We ran r2SCAN meta-GGA on rhombohedral BaBiO$_{3}$ (R$\bar{3}$, No. 148) and found that its formation energy is -1.99 eV atom⁻¹. We ran r2SCAN meta-GGA on Ca$_{3}$LaH$_{9}$ (Cm, No. 8) and found that its formation energy is -0.66 eV atom⁻¹.